Simulation summary

rev-vdW-DF2 gives bulk solid Ni(C₅H₅)₂ (P21/c molecular crystal, primitive cell of 2 formula units, disorder represented by an ordered model) a mean Ni–C bond distance of 2.174 angstrom, a shortest intermolecular C···H distance of 2.72 angstrom, a closest intermolecular H···H contact of 2.38 angstrom, a closest intermolecular C···C contact of 3.52 angstrom and a shortest intermolecular Ni···C distance of 4.34 angstrom.